1. BaMg3Ga intermetallic (P21/m): r2SCAN meta-GGA ε2 at 0.5 eV excluding the intraband (Drude) term 59, ε2 at 0.75 eV excluding the intraband (Drude) term 40, ε2 at 1 eV excluding the intraband (Drude) term 31, ε2 at 1.25 eV excluding the intraband (Drude) term 27, ε2 at 1.5 eV excluding the intraband (Drude) term 25, ε2 at 2 eV excluding the intraband (Drude) term 27
2. HfFeIr4Zn2 intermetallic (P4/mmm): r2SCAN meta-GGA ε2 at 3 eV excluding the intraband (Drude) term 23, ε2 at 5 eV excluding the intraband (Drude) term 11
3. rock-salt HgTe (Fm-3m): r2SCAN+rVV10 ε2 at 3 eV excluding the intraband (Drude) term 13, ε2 at 5 eV excluding the intraband (Drude) term 4.3
4. La2IrPdZn intermetallic (P4/nmm): r2SCAN meta-GGA ε2 at 3 eV excluding the intraband (Drude) term 15, ε2 at 5 eV excluding the intraband (Drude) term 6.8
5. Hf4MnPd (P4/mmm): r2SCAN meta-GGA ε2 at 3 eV excluding the intraband (Drude) term 15, ε2 at 5 eV excluding the intraband (Drude) term 9.4
6. Y2Ni12P7 (P-6): r2SCAN meta-GGA ε2 at 0.5 eV excluding the intraband (Drude) term 92, ε2 at 0.75 eV excluding the intraband (Drude) term 47, ε2 at 1 eV excluding the intraband (Drude) term 41, ε2 at 1.25 eV excluding the intraband (Drude) term 29, ε2 at 1.5 eV excluding the intraband (Drude) term 20, ε2 at 2 eV excluding the intraband (Drude) term 14
7. Li2PtGa2 intermetallic (R-3m): r2SCAN meta-GGA ε2 at 3 eV excluding the intraband (Drude) term 8.4, ε2 at 5 eV excluding the intraband (Drude) term 7.6
8. lanthanum nickel rhodium antimonide La2Ni4RhSb3 (P-4m2): r2SCAN meta-GGA ε2 at 0.5 eV excluding the intraband (Drude) term 46, ε2 at 0.75 eV excluding the intraband (Drude) term 30, ε2 at 1 eV excluding the intraband (Drude) term 30, ε2 at 1.25 eV excluding the intraband (Drude) term 25, ε2 at 1.5 eV excluding the intraband (Drude) term 20, ε2 at 2 eV excluding the intraband (Drude) term 13
9. La3Al2O7 (I4/mmm): r2SCAN meta-GGA ε2 at 0.5 eV excluding the intraband (Drude) term 0.00, ε2 at 0.75 eV excluding the intraband (Drude) term 0.42, ε2 at 1 eV excluding the intraband (Drude) term 2.0, ε2 at 1.25 eV excluding the intraband (Drude) term 3.6, ε2 at 1.5 eV excluding the intraband (Drude) term 4.2, ε2 at 2 eV excluding the intraband (Drude) term 2.1
10. Y2AsO (Pmmn): r2SCAN meta-GGA ε2 at 3 eV excluding the intraband (Drude) term 4.9, ε2 at 5 eV excluding the intraband (Drude) term 7.4
11. Ca2Pd4Bi3 intermetallic (Cmce): r2SCAN meta-GGA ε2 at 0.5 eV excluding the intraband (Drude) term 71, ε2 at 0.75 eV excluding the intraband (Drude) term 46, ε2 at 1 eV excluding the intraband (Drude) term 38, ε2 at 1.25 eV excluding the intraband (Drude) term 25, ε2 at 1.5 eV excluding the intraband (Drude) term 19, ε2 at 2 eV excluding the intraband (Drude) term 13
12. AgRuO3 (Pmmm): r2SCAN meta-GGA ε2 at 3 eV excluding the intraband (Drude) term 3.8, ε2 at 5 eV excluding the intraband (Drude) term 4.1
13. BiSb4S8 (F-43m): r2SCAN+rVV10 ε2 at 3 eV excluding the intraband (Drude) term 6.9, ε2 at 5 eV excluding the intraband (Drude) term 13
14. WRh2Pt intermetallic (Ama2): r2SCAN meta-GGA ε2 at 0.5 eV excluding the intraband (Drude) term 87, ε2 at 0.75 eV excluding the intraband (Drude) term 49, ε2 at 1 eV excluding the intraband (Drude) term 44, ε2 at 1.25 eV excluding the intraband (Drude) term 36, ε2 at 1.5 eV excluding the intraband (Drude) term 41, ε2 at 2 eV excluding the intraband (Drude) term 42
15. terbium ruthenium phosphide TbRu2P2 (I4/mmm): r2SCAN meta-GGA ε2 at 0.5 eV excluding the intraband (Drude) term 28, ε2 at 0.75 eV excluding the intraband (Drude) term 23, ε2 at 1 eV excluding the intraband (Drude) term 26, ε2 at 1.25 eV excluding the intraband (Drude) term 20, ε2 at 1.5 eV excluding the intraband (Drude) term 15, ε2 at 2 eV excluding the intraband (Drude) term 14
16. TiRh3 intermetallic (Pm-3m): r2SCAN meta-GGA ε2 at 3 eV excluding the intraband (Drude) term 29, ε2 at 5 eV excluding the intraband (Drude) term 6.5